When sodalite-type LaB$_3$C$_3$ is calculated with G0W0 with spin-orbit coupling, the calculated E$_{gap}$ is 1.3 eV.
We ran HSE on NaH [Fm$\bar{3}$m, no. 225] and found that its calculated E$_{gap}$ is 4.9 eV.
When Mg$_6$VMn$_3$Fe$_5$H$_{30}$ [P1, no. 1] is calculated with HSE, the calculated E$_{gap}$ is 2.3 eV.
We ran r²SCAN on HfRuIrIn [F-43m] and found that its calculated E$_{gap}$ is 0.0 eV.